Calculated properties

## TaCoB (space group Pnma)
r2SCAN results
distance between the nearest cobalt and boron atoms: 2.11 Å
distance between the nearest tantalum and boron atoms: 2.42 Å

## AgPt$_3$Zr$_8$ (space group P4/mmm)
r2SCAN results
distance between the nearest zirconium and platinum atoms: 2.88 Å
distance between the nearest zirconium and silver atoms: 3.02 Å